Q: What does time-dependent LDA give for orthorhombic GdThRu6B4 [Pmmm]?
A: The main EELS peak energy (TDDFT) is 29.8 eV.

Q: What does time-dependent LDA give for orthorhombic Os2B3 [Cmcm]?
A: The main EELS peak energy (TDDFT) is 30.0 eV.

Task: estimate the time-dependent r2SCAN result for LiBS2 [I-42d].
Answer: main EELS peak energy (TDDFT) 21.0 eV

Q: What does time-dependent LDA give for EuAgCl4 [I41/a]?
A: The main EELS peak energy (TDDFT) is 20.2 eV.

Task: estimate the time-dependent LDA result for Os3Be [P63/mmc].
Answer: main EELS peak energy (TDDFT) 29.4 eV

Task: estimate the time-dependent LDA result for hexagonal butter of antimony (SbCl3) [P6_3/m].
Answer: main EELS peak energy (TDDFT) 19.5 eV

Task: estimate the time-dependent LDA result for ReOsB4 [Pmma].
Answer: main EELS peak energy (TDDFT) 28.4 eV

Q: What does time-dependent LDA give for tetragonal LaIr2B2C [I4/mmm]?
A: The main EELS peak energy (TDDFT) is 29.6 eV.

Q: What does time-dependent LDA give for trigonal Ru2H [P-31m]?
A: The main EELS peak energy (TDDFT) is 30.8 eV.

Q: What does time-dependent LDA give for tetragonal ordered Ge0.2Si0.8C [I-4]?
A: The main EELS peak energy (TDDFT) is 22.1 eV.

Q: What does time-dependent LDA give for hexagonal TcRu2B5 [P-6m2]?
A: The main EELS peak energy (TDDFT) is 27.4 eV.

Task: estimate the time-dependent LDA result for monoclinic LiPS4 [C2/m].
Answer: main EELS peak energy (TDDFT) 18.9 eV